Computed values

* Sr2CaSbBrCl2 (P4/mmm): PBEsol+D3 electron effective mass m* 0.33 mₑ
* gamma-GaSe (R3m, #160), under uniaxial strain of -2% in the [11̄00] direction: HSE06+D3 softest optical mode frequency at q = 0 (negative if unstable) 57.76 cm-1
* TaCoRh (C2/m, #12), biaxially strained by -1.5% in the (001) plane: optB86b-vdW average DOS within approximately ±0.2 eV of the Fermi level 0.755 states/eV per atom, strain energy Es 8.741 meV/atom, mean biaxial stress (tension positive) -6.864 GPa
* Ba₂TaS₂Se₂ (I4/mmm, #139): HSE06 hybrid DFT average DOS within approximately ±0.2 eV of the Fermi level 0.407 states/eV per atom
* In₂Ga₂PSb₃ (Cm, #8), at 3 gigapascals: DFT (PBEsol) cell volume per atom 27.6 Å³/atom
* Rb₂PdF₂Br₂ (Pmm2, #25): DFT-LDA (remark: doubtful: it includes the strain energy of another functional's geometry) formation enthalpy -1.85 eV atom⁻¹
* Hf₂WSe₂Te₄ (P3m1, #156): rVV10 cell volume per atom 27.6 Å³/atom
* NiAs-type NbS: r2SCAN meta-GGA (remark: without LO-TO splitting) top zone-centre optical mode 379 cm-1
* EuMnCoP₂ (I4̄m2, #119): DFT (PBEsol) total magnetic moment per atom 1.36 μB/atom
* EuFeGe3 (I4mm): r2SCAN meta-GGA second-order elastic constant C13 48.85 GPa, second-order elastic constant C33 133.5 GPa, second-order elastic constant C44 34.64 GPa, max. atomic spin moment ms 6.705 μ_B, VRH Poisson's ratio 0.279, longitudinal sound velocity vl (polycrystalline) 4.086 km s⁻¹
* BaLaNi₂Bi₂ (P3̄m1, #164): AM05 average DOS within approximately ±0.2 eV of the Fermi level 0.989 states/eV per atom
* AlB₂N₂P (I4̄m2, #119), under uniaxial strain of -1.5% in the [001] direction: PBEsol on HSE06 bands + SOC 300 K electron mobility averaged over x, y and z 398.2 cm² V⁻¹ s⁻¹, electron mobility along the stress direction at 300 K 153.2 cm² V⁻¹ s⁻¹, mean transverse electron mobility (⊥ to the loading axis, 300 K) 520.8 cm² V⁻¹ s⁻¹, hole mobility μh at 300 K (averaged over directions) 151.6 cm² V⁻¹ s⁻¹, hole mobility along the stress direction at 300 K 85.50 cm² V⁻¹ s⁻¹, average hole mobility perpendicular to the stress at 300 K 184.6 cm² V⁻¹ s⁻¹
* HfMoSe₂Te₂ (P3̄m1, #164): rVV10 cell volume per atom 25.9 Å³/atom
* Nb5Ta (C2/m): PET-OMAD-S (machine-learned potential) (remark: without LO-TO splitting) top zone-centre optical mode 183 cm-1
* Li₃MoO₃F₃ (R3, #146): r2SCAN meta-GGA D_calc 3.621 g/cm³, mean NN distance 1.883 angstrom, lattice parameter along the a axis 5.041 angstrom, c-axis lattice parameter 13.87 angstrom, ⟨dNN⟩ (Li site, 6-fold coordination) 2.080 angstrom
* HfNb₂O₇ (Pa3̄, #205): DFT (PBEsol) εs 10.9